Calculated properties

compound & space group & case & functional & remark & result \\
\hline
isolated neutral Be–V atom pair & - & lowest electronic state found, relative to the separate atoms & scalar-relativistic LDA & not checked against measurements & interatomic potential energy U(r) at r = 0.07 Å 11601.2 eV; interatomic potential energy U(r) at r = 0.1 Å 6844.7 eV; interatomic potential energy U(r) at r = 0.125 Å 4815.2 eV; interatomic potential energy U(r) at r = 0.15 Å 3561.9 eV; interatomic potential energy U(r) at r = 0.2 Å 2121.0 eV; interatomic potential energy U(r) at r = 0.25 Å 1340.5 eV \\
AB-type thermal ALD of Mo on the Mo(321) substrate (A = Mo(N(CH3)2)4, B = O2) & - & doses: 10 Pa for 2 s then 100 Pa for 10 s, with 5 s purges & a mean-field microkinetic model on optB88-vdW//rev-vdW-DF2 (worse than guessing on published processes) & this model missed its lab check; every site acts as a step edge in the model; the model has no sink for the precursor's carbon, so any that stays limits growth; no sign that the precursor is stable; saturation is unsure, as dense layers rebuild the surface & top of the ALD temperature window over a 50 to 400 °C sweep 400 °C \\
α-quartz SiO2 & P3221 & Y on Si's site, charge +1, spin 1, about C1 symmetry, nucleus: O with 2 Si at 1.61 Å, 5.17 Å from the atom with the most spin & HSE06 & a lower, rearranged state exists & p-orbital spin population in the atom's PAW sphere 0.081 electrons \\
gaseous GaCpMe⁺ & - & singlet, cation of: (cyclopentadienyl)(methyl)gallium & ωB97X-D3(BJ) & - & Hirshfeld partial charge on gallium 0.61 e; Hirshfeld charge on the Cp ligand 0.34 e; methyl ligand Hirshfeld charge q(Me) 0.05 e \\
Hf4Al3 & #191 & - & optB88-vdW//rev-vdW-DF2 & - & enthalpy of formation at 298 K (harmonic approximation) -0.384 eV per atom \\
gaseous CoCp(C2H4)⁺ & - & cation of: (cyclopentadienyl)(ethylene)cobalt & ωB97M-V//ωB97X-D3(BJ) & - & ground state multiplicity M 4 \\
zinc-blende ZnTe & - & Ge_Zn & HSE06 & a charge may not be stable; spin-orbit coupling matters here, and is left out & (2-/0) charge transition level above the VBM 2.32 eV; (2-/0) charge transition level below the CBM 0.00 eV \\
NH3(ads) on NiSi(111) with Ni/Si termination & - & - & detailed balance with unit sticking on r²SCAN+rVV10//rev-vdW-DF2 & the same calculation in rev-vdW-DF2 missed its lab check on binding energies & log10(k_des/s⁻¹) at 200 °C 1.9; log10(k_des/s⁻¹) at 300 °C 4.2; log10(k_des/s⁻¹) at 400 °C 5.8 \\
bare Ge(100), with buckled dimers (p(2×2)) & - & N atom (in C9H24HfN3; bonded to 2 C and Hf, and to Ge of the surface; one of 2 alike) of the adsorbed product of the step Hf(NEtMe)4 → Hf(NEtMe)3* + NEtMe*, coverage 0.78 per nm² & HSE06 ΔSCF on r²SCAN+rVV10 geometries & its lab check passed, but had no case like this; the product may have lower forms & N 1s XPS peak position on a binding-energy scale zeroed at the adsorbate-free surface's vacuum level and calibrated with one measured line 403.68 eV \\
Ti_2 on clean β-Si3N4(0001) & - & lowest form found, including any reaction with the surface & r²SCAN+rVV10 & it reacts with the surface, and a lower structure may well be missing; the surface is metastable, as it has a lower form & r_min(Ti-Ti) within the cluster 3.48 Å; min. distance to a surface nitrogen atom 2.07 Å; Bader charge transfer from the cluster to the support (positive when the cluster loses electrons) 2.91 e; net spin magnetization of the cluster by Hirshfeld partitioning 2.8 μ_B; energy to detach the cluster from the support with its shape held frozen (positive if bound) 11.54 eV \\
SnNb3S6 & #182 & r2SCAN structure & LAK + Boltzmann transport with a constant mean free path & the same calculation in r2SCAN missed its lab check; so anisotropic that a polycrystal's value can lie far from the mean & apparent carrier conc. n_Hall at 295 K (from magnitude of avg. RH) 0.572 ×10²² cm⁻³; Hall mobility μH at 295 K per nanometer of mean free path 2.92 cm² V⁻¹ s⁻¹ \\
β-Sn (413) twin GB & - & - & PBEsol & the same calculation in r2SCAN missed its lab check; a lower structure may exist; may depend on the cell's size; sensitive to the k-points & specific grain boundary energy 0.218 J/m^2 \\
amorphous indium gallium zinc oxide with an atomic ratio of In:Ga:Zn = 1:1:4 & - & O atom (bonded to 1 In and 3 Zn; to 3 Zn without the defect; 2.53 Å from the defect) at interstitial H (charge -1; as H on metal; nearest metals Zn at 1.6 Å, Zn at 1.9 Å, Zn at 2.6 Å, Zn at 2.8 Å and Zn at 2.9 Å) & r²SCAN & not checked against measurements; a learned potential made the glass; usually not the lowest form at this charge; includes a lasting rearrangement of the glass; without the cell's charged background, about 0.2 eV higher per unit of positive charge; with the core hole its sign may differ & initial-state O 1s binding energy relative to the average for oxygen in the defect-free film -0.02 eV; initial-state ΔBE(O 1s) vs. the same atom without the defect 0.27 eV \\
dissociation step Mo(NH3)(CO)5(ad) → Mo(NH3)(CO)4(ad) + CO(ad) on β-Mo2N(001) with mixed Mo/N termination & - & - & harmonic transition-state theory on r²SCAN+rVV10//rev-vdW-DF2 & the same calculation in rev-vdW-DF2 missed its lab check on barriers; an earlier saddle may be higher; the saddle is mainly another motion than the bond's breaking & log10 of the rate constant of the forward reaction in s⁻¹ at 200 °C 7.0; log10 of the rate constant of the forward reaction in s⁻¹ at 300 °C 8.0; log10 of the rate constant of the forward reaction in s⁻¹ at 400 °C 8.8; log10 of the site-normalized backward rate constant in s⁻¹ at unit coverages, 300 °C -2.3 \\
unmodified GaN (10-10) surface & - & ordered monolayer of the thiol C12H26S (R-SH → RS* + H*, R = dodecyl, H* on a surface anion), 2.43 molecules per nm², 2 per cell & r²SCAN+rVV10 on rev-vdW-DF2 geometries & not checked against measurements & SAM formation energy per molecule vs the unfunctionalized surface and gas-phase precursor (negative if exothermic) -3.78 eV \\
surface Si vacancy on Ru/Si-terminated RuSi(211) (CsCl structure) & - & ideal cut & r²SCAN & not checked against measurements; this ideal face wouldn't be stable in equilibrium & harmonic TST attempt frequency for the hop across [01-1] 12 THz; TS imaginary frequency, magnitude, across [01-1] 3.0 THz \\